Computed values

At the GGA-PBEsol level, a Cd-for-Au substitution (Cd_Au) in Nb6RhAu (Pm-3) (1 in 4) shows a density of electronic states g(E) within roughly 0.4 eV on either side of the Fermi level of 0.979 states/eV per atom.

At the GGA-PBEsol level, a Li-for-Cu substitution (Li_Cu) in MgCu2O3 (Pmmn) (1 in 16) shows a density of electronic states g(E) within roughly 0.4 eV on either side of the Fermi level of 0.338 states/eV per atom.

According to HSE, a neutral Rh vacancy in Rh2Ga5 (P-1) (28-atom cell) has a density of electronic states g(E) within roughly 0.4 eV on either side of the Fermi level of 0.207 states/eV per atom.

At the GGA-PBEsol level, a Mn-for-Mo substitution (Mn_Mo) in TiTa2Mo6 (P-31m) (1 in 18) shows a density of electronic states g(E) within roughly 0.4 eV on either side of the Fermi level of 0.671 states/eV per atom.